Computed values

We ran HSE06 on Sn on Ga's site next to a vacancy of Ga in zinc-blende GaAs in F-43m (charge 0, spin 1, about Cs symmetry, nucleus: As with 4 Ga at 2.45 to 2.48 Å, 4.1 Å from the atom with the most spin, mean of 2 alike) (remark: probably depends on the cell's size; the isotropic part lacks core polarization; in a test radical the isotropic part was over 25% off the all-electron value) and found that its A_iso(⁷⁵As) is 7.45 MHz and its ⁷⁵As anisotropic hyperfine constant b (A∥ = a + 2b) is 9.43 MHz.